DFT results

When Ga-site Cu at the 90° As-core Shockley partial in GaAs (space group #216) (Burgers vector 1/6⟨112⟩, line along ⟨110⟩, glide plane (111), core structure: glide set, with the double-period reconstruction, one defect per 16.0 Å of line) is calculated with DFT (r2SCAN) (remark: not checked against measurements), the transition level above the bulk valence band (+1/0, in the bulk) is 0.01 eV, the transition level above the bulk valence band (0/-1, in the bulk) is 0.12 eV and the transition level above the bulk valence band (-1/-2, in the bulk) is 0.40 eV.
When nickel interstitial at the 90-degree Si-core basal-plane Shockley partial in SiC (space group #186) (4H polytype, Burgers vector 1/3⟨1-100⟩, line along ⟨11-20⟩, glide plane (0001), core structure: glide set, with the double-period reconstruction, one defect per 12.3 Å of line) is calculated with DFT (r2SCAN) (remark: not checked against measurements), the transition level above the bulk valence band (+2/+1, at the core) is 0.67 eV, the transition level above the bulk valence band (+1/0, at the core) is 0.94 eV, the transition level above the bulk valence band (0/-1, at the core) is 2.02 eV and the transition level above the bulk valence band (+1/0, in the bulk) is 0.23 eV.